Computed values

C₆H₈AgN₃O₂ (P2₁, no. 4) by r2SCAN+rVV10 -> elastic stiffness constant C44 4.3 GPa, elastic stiffness constant C55 23.9 GPa, elastic stiffness constant C66 1.6 GPa, elastic stiffness constant C15 -15.8 GPa, elastic stiffness constant C25 1.8 GPa, elastic stiffness constant C35 -13.2 GPa
calcium copper silver arsenide CaCu₂AgAs₂ (P3̄m1, no. 164) by r2SCAN meta-GGA -> elastic stiffness constant C11 151 GPa, elastic stiffness constant C12 76.9 GPa, elastic stiffness constant C13 56.1 GPa, elastic stiffness constant C33 68.3 GPa, elastic stiffness constant C44 23.9 GPa, elastic stiffness constant C14 21.0 GPa